[HSE06+rVV10 on r2SCAN+rVV10 geometries] single Nb atom on freestanding 1H-WSe2 monolayer with two adjacent Se vacancies in the top Se layer (remark: the same calculation in r2SCAN+rVV10 missed its lab check; the top is a crossing of two electronic states): transition-state energy relative to the isolated atom, for passage through the sheet = -2.10 eV, energy relative to an adatom on the pristine sheet at the transition state for passing through = -0.34 eV
[HSE06-D3(BJ) on r2SCAN+rVV10 geometries] one Si atom on free-standing pristine monolayer 1H-WSe2 (remark: r2SCAN+rVV10 missed the one such barrier measured; bonds of the sheet break open; new bonds form within the sheet; partly strain, at r2SCAN+rVV10's lattice constant): energy of the penetration transition state with respect to the isolated atom = -0.20 eV
[r2SCAN+rVV10] one Mo atom on a free-standing octahedral (1T) SnS2 monolayer missing one S atom from its upper face (remark: this method missed its lab check; may not be converged): transition-state energy relative to the isolated atom, for passage through the sheet = -3.55 eV, energy of the penetration transition state referenced to bulk Mo = 2.44 eV, energy relative to an adatom on the pristine sheet at the transition state for passing through = 0.20 eV
[r2SCAN+rVV10] one P atom on free-standing monolayer 1H-MoS2 with O in place of one S of the upper face (remark: r2SCAN+rVV10 missed the one such barrier measured; bonds of the sheet break open): energy of the penetration transition state with respect to the isolated atom = 2.60 eV, transition-state energy for passing through, relative to an adatom on the pristine sheet = 3.39 eV
[rev-vdW-DF2 on r2SCAN+rVV10 geometries] single V atom on S-deficient freestanding monolayer 1T-PtS2, one S atom removed from the top surface (remark: the same calculation in r2SCAN+rVV10 missed its lab check): transition-state energy relative to the isolated atom, for passage through the sheet = -3.51 eV
[r2SCAN+rVV10] one H atom on free-standing monolayer 1H-WSe2 with two Se vacancies, one in each face and as close as they can be (remark: r2SCAN+rVV10 missed the one such barrier measured): energy of the penetration transition state with respect to the isolated atom = -2.03 eV, energy relative to ½ H2 at the transition state for passing through = 0.30 eV
[RPBE on r2SCAN+rVV10 geometries] Mg adatom on free-standing single-layer 1T-PtSe2 with a V_Pt monovacancy (remark: the same calculation in r2SCAN+rVV10 missed its lab check; may not be converged): transition-state energy relative to the isolated atom, for passage through the sheet = -0.65 eV, energy relative to an adatom on the pristine sheet at the transition state for passing through = -0.32 eV
[r2SCAN+rVV10] 1H-WSe2 monolayer (free-standing) with two nearest-possible Se vacancies on opposite faces, plus one F atom (remark: r2SCAN+rVV10 missed the one such barrier measured; bonds of the sheet break open): energy of the penetration transition state with respect to the isolated atom = -1.93 eV, energy relative to ½ F2 at the transition state for passing through = -1.08 eV, transition-state energy for passing through, relative to an adatom on the pristine sheet = -0.40 eV
[r2SCAN+rVV10] one Zr atom on free-standing monolayer 1T-TiS2 with one S vacancy in the upper face (remark: this method missed its lab check; the atom pulls one of the sheet's from its place): transition-state energy relative to the isolated atom, for passage through the sheet = -4.87 eV, energy of the penetration transition state referenced to bulk Zr = 1.09 eV, energy relative to an adatom on the pristine sheet at the transition state for passing through = 1.51 eV
[HSE06+rVV10 on r2SCAN+rVV10 geometries] one Zr atom on free-standing monolayer 1H-MoSe2 with O in place of one Se of the upper face (remark: the same calculation in r2SCAN+rVV10 missed its lab check; the top is a crossing of two electronic states; the highest hop lies on one face, not in the crossing): transition-state energy relative to the isolated atom, for passage through the sheet = -2.47 eV, energy relative to an adatom on the pristine sheet at the transition state for passing through = 0.10 eV
[r2SCAN+rVV10] lone Br atom on unsupported graphene having a 21.8° tilt boundary of pentagon-heptagon defects (remark: r2SCAN+rVV10 missed the one such barrier measured; bonds of the sheet break open): energy of the penetration transition state with respect to the isolated atom = 9.93 eV, energy relative to ½ Br2 at the transition state for passing through = 11.09 eV, transition-state energy for passing through, relative to an adatom on the pristine sheet = 10.67 eV
[RPBE-D3(0) on r2SCAN+rVV10 geometries] lone Cl atom on unsupported graphene having a 21.8° tilt boundary of pentagon-heptagon defects (remark: r2SCAN+rVV10 missed the one such barrier measured; bonds of the sheet break open; partly strain, at r2SCAN+rVV10's lattice constant): energy of the penetration transition state with respect to the isolated atom = 7.21 eV, energy relative to ½ Cl2 at the transition state for passing through = 8.51 eV, transition-state energy for passing through, relative to an adatom on the pristine sheet = 8.21 eV
[rev-vdW-DF2 on r2SCAN+rVV10 geometries] one S atom on free-standing monolayer 1H-WS2 with one S vacancy in the upper face (remark: r2SCAN+rVV10 missed the one such barrier measured; bonds of the sheet break open; the guest pulls one of the sheet's atoms from its place; changing places with one of the sheet's atoms may be far easier; partly strain, at r2SCAN+rVV10's lattice constant): energy of the penetration transition state with respect to the isolated atom = 0.97 eV, transition-state energy for passing through, relative to an adatom on the pristine sheet = 2.95 eV
[r2SCAN+rVV10] lone niobium atom on a free-standing one-layer 1H-MoSe2 membrane with one missing Se atom in the top face (remark: this method missed its lab check; the highest hop lies on one face, not in the crossing): transition-state energy relative to the isolated atom, for passage through the sheet = -1.88 eV, energy of the penetration transition state referenced to bulk Nb = 4.88 eV, energy relative to an adatom on the pristine sheet at the transition state for passing through = 0.31 eV
[rev-vdW-DF2 on r2SCAN+rVV10 geometries] one Se atom on free-standing graphene with a divacancy whose 4 rim atoms are replaced by N (remark: r2SCAN+rVV10 missed the one such barrier measured; the top is no saddle, but the path's highest minimum; partly strain, at r2SCAN+rVV10's lattice constant): energy of the penetration transition state with respect to the isolated atom = -1.60 eV
[r2SCAN+rVV10] 1H-MoS2 monolayer (free-standing) with two nearest-possible S vacancies on opposite faces, plus one O atom (remark: r2SCAN+rVV10 missed the one such barrier measured; bonds of the sheet break open): energy of the penetration transition state with respect to the isolated atom = -5.89 eV, energy relative to ½ O2 at the transition state for passing through = -3.09 eV, transition-state energy for passing through, relative to an adatom on the pristine sheet = -2.51 eV